Computed values

Formula, Space group, Functional, Remark, Formation energy per atom [eV per atom]
Cd3Be3S4Se2, P3m1, PET-OMAD-S (machine-learned potential), -, -0.67
Cd8S3Se5, "C2/m, no. 12", r2SCAN, -, -0.66
Ga4PAsSb2, "P3m1, no. 156", PBEsol, -, -0.17
tantalum rhenium tin sulfide TaReSn2S8, "Pmm2, no. 25", LDA, doubtful: it includes the strain energy of another functional's geometry, -0.49